DFT results

r2SCAN meta-GGA predicts that Ru2PdZn9 (P4/mmm) has an absorption cross section per unit volume of a small sphere in water from 400 to 700 nm of 19 μm²/μm³ and an absorption cross section per unit volume of a small sphere in water from 700 to 1350 nm of 6.3 μm²/μm³.
r2SCAN+rVV10 predicts that KLiUSe3 (P21/m) has a net spin moment of 0.3 μB per atom.
r2SCAN meta-GGA gives ordered Sc0.125Ga0.875N (Cm) a m_e* (18° from [100]) of 0.21 m_0, an electron mass parallel to the b-axis of 0.21 m_0 and an effective electron mass at 18° to the ab-plane normal of 0.22 m_0.
r2SCAN meta-GGA predicts that Pd4In3Sn (Im-3m) has a real part of the dielectric function at 633 nm of -10 and an Im(ε) at 633 nm of 14.